DFT results

Within r2SCAN+U+rVV10, tetragonal LiAgMnI₄ in I4̄ is found to have a r.m.s. amplitude of thermal vibration of I along the c-axis at T = 298 K of 0.187 angstrom and a √⟨u_⊥c²⟩ of I at 298 K of 0.185 angstrom. orthorhombic Ga₂Te₅ in Cmc2₁ was studied in r2SCAN+rVV10, where its average on-site IFC (Ga) equals 121 N/m and its average on-site IFC (Te) equals 90 N/m. Conduction-band electrons in tetragonal NaAlSi in P4/nmm was studied in HSE06+SOC, where its peak relaxation-time-normalized power factor at 300 K equals 2.8 ×10¹⁰ W/(m K² s), its peak relaxation-time-normalized power factor at 600 K equals 12 ×10¹⁰ W/(m K² s) and its peak relaxation-time-normalized power factor at 900 K equals 26 ×10¹⁰ W/(m K² s). orthorhombic Y₃BiO₇ in Cmcm was studied in r2SCAN (remark: without LO-TO splitting), where its highest optical phonon frequency at Γ equals 720 cm-1. Within HSE06+SOC, conduction-band electrons in tetragonal AgAlGeTe₄ in I4̄ is found to have a peak relaxation-time-normalized power factor at 300 K of 2.5 ×10¹⁰ W/(m K² s), a peak relaxation-time-normalized power factor at 600 K of 9.6 ×10¹⁰ W/(m K² s) and a peak relaxation-time-normalized power factor at 900 K of 16 ×10¹⁰ W/(m K² s). P-type carriers in scheelite-type BiAsO₄ was studied in r2SCAN+SOC, where its Seebeck coefficient at 900 K and a carrier concentration of 1e+18 cm⁻³ equals 776 μV K⁻¹, its Seebeck coefficient at 900 K and a carrier concentration of 1e+19 cm⁻³ equals 577 μV K⁻¹, its Seebeck coefficient at 900 K and a carrier concentration of 1e+20 cm⁻³ equals 380 μV K⁻¹ and its Seebeck coefficient at 900 K and a carrier concentration of 1e+21 cm⁻³ equals 188 μV K⁻¹. monoclinic Sr₂Zn₂As₃ in C2/m was studied in r2SCAN, where its average on-site IFC (Sr) equals 73 N/m, its average on-site IFC (Zn) equals 71 N/m and its average on-site IFC (As) equals 108 N/m. Within HSE06+SOC, conduction-band electrons in cubic Bi₁₂SnO₂₀ in I23 is found to have a Seebeck coefficient at 900 K and a carrier concentration of 1e+18 cm⁻³ of -679 μV K⁻¹, a Seebeck coefficient at 900 K and a carrier concentration of 1e+19 cm⁻³ of -481 μV K⁻¹, a Seebeck coefficient at 900 K and a carrier concentration of 1e+20 cm⁻³ of -285 μV K⁻¹ and a Seebeck coefficient at 900 K and a carrier concentration of 1e+21 cm⁻³ of -106 μV K⁻¹.